Calculated properties

Formula & Symmetry & System & Theory & Mean Ni 2p3/2 BE (with core hole) [eV] & Largest Ni 2p3/2 core-level shift between any two sites [eV] \\
\hline
L12 Ni3Ge & - & element: Ni & r2SCAN, with a core hole & 852.28 & 0.00 \\
La2NiN2 & I4/mmm & element: Ni & r2SCAN, with a core hole & 852.23 & 0.00 \\